Calculated properties

Task: estimate the r2SCAN+rVV10 result for BF$_{3}$ adsorbed on bare bixbyite-structured Y$_{2}$O$_{3}$(111) (coverage 0.52 per nm², intact).
Answer: closest bonding distance of adsorbate F to surface Y 2.36 Å, closest bonding distance of adsorbate B to surface O 1.43 Å and maximum change in B–F bond length upon adsorption 0.171 Å

Task: estimate the RPBE//r2SCAN+rVV10 result for the reaction NH3(g) + H* → NH2* + H2(g) (exchange with a surface group; the two bonds swap partners) at a surface Si atom on hydrogen-terminated 4H-SiC(0001) surface (0.98 nm² cell) (remark: not checked against measurements).
Answer: activation energy with respect to the adsorbed reactant 1.86 eV, E$_{TS}$ relative to separated reactants 1.90 eV, E$_{a}$,rev (from adsorbed products) 2.02 eV and overall reaction barrier, maximum energy rise from any state to a subsequent state, including product desorption 1.90 eV

Task: estimate the LAK + Boltzmann transport result for (110) surface of CsCl-type ScAl after random deposition of 16.3 O atoms per nm² and annealing (mean of 2 samples, 128 Å² surface cell) (remark: the same calculation in r2SCAN missed its lab check on pure metals; the bare face reconstructs in this cell).
Answer: fraction of drift momentum lost in surface scattering, 1 - p (0 if specular) 0.440, current-direction-averaged slope of film resistivity versus inverse thickness per surface, thick-film limit 16.91 μΩ cm nm, one surface's contribution to (ρ − ρ$_{0}$)d in a thick film with current along [001] 16.53 μΩ cm nm and one surface's contribution to (ρ − ρ$_{0}$)d in a thick film with current along [1-10] 17.28 μΩ cm nm

Task: estimate the r²SCAN result for an O atom (bonded to 2 In and 1 Ga; 3.61 Å from the defect) at an O vacancy holding one H (charge -1; as H on metal; the missing O was bonded to 3 In; nearest metals In at 2.1 Å, In at 2.2 Å, In at 2.4 Å, Ga at 2.9 Å and In at 3.5 Å) in amorphous In-Ga-Zn-O (In:Ga:Zn = 10:1:1) (remark: such values missed their lab check; a learned potential made the glass; it may ionize in a larger cell; metals trap two of the electrons, and in HSE06 such forms are almost never as stable as charge +1; includes a lasting rearrangement of the glass).
Answer: oxygen-17 quadrupolar coupling C_Q 3.82 MHz and EFG tensor asymmetry 0.34